DFT results

Calculations on a neutral Au vacancy in AuAl7 (Fm-3m) (64-atom cell, Au-rich) with GGA-PBEsol (remark: doubtful) yield a formation energy of 1.6 eV. Calculations on a (001)-oriented Zr2CuSi4 surface (Cmcm, No. 63) (3.7 Å thick layer) with DFT-LDA yield a density of electronic states g(E) within roughly 0.2 eV on either side of the Fermi level of 0.583 states/eV per atom.